Simulation summary

HSE06 ΔSCF on r2SCAN+rVV10 geometries gives a surface Zr atom (bonded to 6 O and H; 0.9 Å below the adsorbate-free surface's top heavy atom) beside intact adsorbed SiH3(NiPr2) on clean m-ZrO2(-111) (surface coverage 0.75 nm⁻²) (remark: its lab check passed, but had no case like this; its calibration, in a metal, may not carry over; less sure for a transition metal in a compound) a Zr 3d5/2 BE (vs. E_vac of the adsorbate-free surface, one-point calibration to experiment) of 186.34 eV.
HSE06 ΔSCF on r2SCAN+rVV10 geometries predicts that a Zr atom (in Cl3Zr; bonded to 3 Cl, and to 2 F and O of the surface) of reacted ZrCl4 (split into Cl3F2Zr (with F2 from the slab, on O and Zn) and Cl (on Zn)) on fluorinated w-ZnO(10-10), 11.9 F nm⁻² (surface coverage 0.75 nm⁻²) (remark: its lab check passed, but had no case like this; the surface is metastable, as it has a lower form; its calibration, in a metal, may not carry over; other products may be lower; less sure, as electrons probably drifted into a level that the hole pulls down; less sure for a transition metal in a compound) has a Zr 3d5/2 BE (vs. E_vac of the adsorbate-free surface, one-point calibration to experiment) of 189.70 eV.
HSE06 ΔSCF on r2SCAN+rVV10 geometries gives a Zr atom (in C7H12NOZr; bonded to O, N and 5 C, and to 2 O of the surface) of the adsorbed product of the step O-Zr(C5H5)(NMe2)2* + H2O → O-Zr(C5H5)(NMe2)(OH)* + HNMe2 (earlier: ZrCp(NMe2)3 binds at O-H and loses NMe2 as HNMe2) on OH-terminated amorphous InGaZnO4 (6.9 OH nm⁻²) (surface coverage 0.86 nm⁻²) (remark: its lab check passed, but had no case like this; one small patch, and a learned potential made the glass; the surface is metastable, as it has a lower form; its calibration, in a metal, may not carry over; the product may have lower forms; less sure for a transition metal in a compound) a Zr 3d5/2 BE (vs. E_vac of the adsorbate-free surface, one-point calibration to experiment) of 185.97 eV.
HSE06 ΔSCF on r2SCAN+rVV10 geometries predicts that a Zr atom (in C12H29O4Zr; bonded to 4 O, and to 2 O of the surface) of reacted Zr(OiPr)4 (turned into C12H29O4Zr (with H from the slab, on O)) on α-cristobalite SiO2(101) surface with 4.9 single silanol groups per nm² (surface coverage 0.61 nm⁻²) (remark: its lab check passed, but had no case like this; its calibration, in a metal, may not carry over; other products may be lower; less sure for a transition metal in a compound) has a Zr 3d5/2 BE (vs. E_vac of the adsorbate-free surface, one-point calibration to experiment) of 186.73 eV.